* Ga7N2P2As3 [R3m], +2.4% shear strain between [0001] and [1-100]: GGA-PBEsol energy relative to the unstrained cell 1.432 meV/atom, shear stress 1.033 GPa
* I₂Br [C2], -0.5% uniaxial strain along [100]: SOGGA (remark: doubtful) hole mass (harmonic mean over directions) 0.965 m_e
* Hf₅Al₂N₃ [R3̄m]: HSE calculated band gap 0.00 eV
* SnAu₂F₈ [P1̄]: SevenNet-l3i5+D3(BJ) (machine-learned potential) formation energy -1.57 eV/atom
* NaHg [R-3m], at 4 GPa: r²SCAN density of states within about 0.4 eV of the Fermi level 0.360 states/eV per atom, enthalpy relative to the Pmma structure 130.5 meV/atom
* GeSb₄S₇ [P3̄m1]: r²SCAN+rVV10 lattice constant a 3.875 Å, lattice constant c 21.66 Å, density 4.622 g/cm³, mean distance to the nearest neighbour 2.687 Å, shortest distance from S to its first shell of neighbours 2.654 Å, longest distance from S to its first shell of neighbours 2.888 Å
* Ag₅Te₂Se [C2/c], -2.4% biaxial strain in the (001) plane: GGA-PBEsol energy relative to the unstrained cell 6.496 meV/atom, mean in-plane stress, positive in tension -1.768 GPa
* CsCd₄Bi₃ [P4/mmm], +2.4% uniaxial strain along [110]: GGA-PBEsol volume 32.6 Å³/atom
* V₃NbAl₂N₂ [P3m1]: OFR2 calculated band gap 0.00 eV
* V2AgO6 [P-1]: r²SCAN mean electron effective mass 2.81 m_e
* ordered Mg₀.₂Zn₀.₈S₀.₂Se₀.₈ [I4̄m2], on the lattice of CdZn4SSe4: GGA-PBEsol hole mass (harmonic mean over directions) 0.307 m_e, shear modulus (Hill average) 25.48 GPa, Young's modulus (Hill average) 66.85 GPa, elastic constant C11 101.8 GPa, elastic constant C12 27.02 GPa
* TiFeCoGe [F4̄3m]: GGA-PBEsol elastic constant C12 191.8 GPa, elastic constant C44 118.6 GPa, largest spin moment on one atom 0.629 μB, Poisson's ratio (Hill average) 0.338, longitudinal speed of sound in a polycrystal 6.311 km/s, transverse speed of sound in a polycrystal 3.120 km/s
* Ni₄Sn₃Sb [Cm]: SevenNet-0 (machine-learned potential) volume 17.4 Å³/atom
* Sn₄HgSeTe₄ [I4mm], +4.5% shear strain between [110] and [001]: r²SCAN mean distance to the nearest neighbour 2.992 Å, shortest distance from Te to its first shell of neighbours 3.074 Å, longest distance from Te to its first shell of neighbours 3.480 Å
* ordered Mg₂Sn₀.₅Si₀.₅O₄ [P3m1], -2% uniaxial strain along [1-100]: GGA-PBEsol calculated smallest direct gap 2.990 eV
* ordered Ge₀.₆Sn₀.₄Se₀.₂Te₀.₈ [Imm2], +1% biaxial strain in the (001) plane: HSE calculated band gap 0.31 eV